Computed values

HfO2 (No. 29), C(O), oxygen site having 4 hafnium neighbours, mean distance 2.18 Å, excess of spin-up over spin-down worth 1 μB at charge +3 and 0 μB at charge +2 by HSE06 (remark: it has rearranged away from the named sites; such barriers missed their lab check, and real ones can be far lower) -> classical electron trapping barrier from configuration-coordinate potential energy curves, defect charge +3 before capture 1.10 eV, Marcus barrier for electron capture in charge state +3 0.83 eV, classical hole-capture energy barrier from the crossing of the configuration-coordinate curves, initial charge +2 0.63 eV, Marcus hole-capture barrier, q = +2 0.63 eV
SiO2(101) (α-cristobalite, 4.9 F nm⁻²), N atom (bonded to 2 C and Si) of intact adsorbed SiMe2(NMe2)2, at a coverage of 0.61/nm² by r2SCAN ΔSCF on r2SCAN+rVV10 geometries (remark: its lab check passed, but had no case like this) -> N 1s core-level binding energy (CLBE, from the surface's pre-adsorption vacuum level, aligned to one measured peak) 404.87 eV
ZnGaInO4 (No. 10), W(In)-Zn(Ga) complex, cation-ordered model, 6-fold O-coordinated In site, mean neighbour distance 2.19 Å, spin moment 0 μB at charge +2 and 1 μB at charge +1 by r²SCAN (remark: such barriers missed their lab check, and real ones can be far lower) -> classical hole-capture energy barrier from the crossing of the configuration-coordinate curves, initial charge +1 0.23 eV
sapphire (Al2O3), Ge(Al)-Zn(Al) complex, defect charge +1, electron spin 1/2, point symmetry ~C1 by PBEsol on HSE06 geometries -> N↑ − N↓ summed over all Al atoms 0.00 electrons, N↑ − N↓ summed over all Ge atoms 0.00 electrons, N↑ − N↓ summed over all O atoms 0.86 electrons, N↑ − N↓ summed over all Zn atoms 0.14 electrons
diamond cubic Si (Fd-3m), Ir on Si's site, net spin 0 μB at charge +1 and 1 μB at charge 0 by HSE06 (remark: such values missed their lab check) -> relaxation energy in charge state +1, from the equilibrium geometry of charge state 0 0.15 eV, SHR in charge state +1, from the geometry of charge state 0 9.4, ħΩ (charge +1, +1/0 configuration coordinate) 16 meV, relaxation energy in charge state 0, from the equilibrium geometry of charge state +1 0.15 eV, SHR in charge state 0, from the geometry of charge state +1 9.5, ħΩ (charge 0, +1/0 configuration coordinate) 16 meV